Simulation summary

With r2SCAN, we obtain for Sc6MgCdC2 in Fm-3m (+3% biaxial strain in the (001) plane, other dimensions held) a DOS within ~0.2 eV of EF of 1.044 states/eV per atom.

With PBE, we obtain for Ga₄As₃Bi in Pmm2 (remark: doubtful) a DOS within ~0.2 eV of EF of 0.023 states/eV per atom.

Calculations on Hf₂Zr₂N₃ in R3m (biaxial ε∥ = -0.75%, (10-10) plane) with PBE yield a DOS within ~0.2 eV of EF of 0.583 states/eV per atom, an energy difference ΔE with respect to the unstrained lattice of 0.482 meV/atom and an average in-plane normal stress (+ tensile, − compressive) of -2.489 GPa.

With r2SCAN, we obtain for TiPtSi in F222 a DOS within ~0.2 eV of EF of 0.799 states/eV per atom.